Computed values

Formula & Space group & System & Method & Seebeck coefficient at 600 K (doping 1e+18 per cm³) [μV/K] & Seebeck coefficient at 600 K (doping 1e+19 per cm³) [μV/K] & Seebeck coefficient at 600 K (doping 1e+20 per cm³) [μV/K] & Seebeck coefficient at 600 K (doping 1e+21 per cm³) [μV/K] \\
\hline
Zn$_{3}$TeS$_{2}$ & Cc & holes in the valence band & r2SCAN with spin–orbit coupling & 600 & 404 & 225 & 90 \\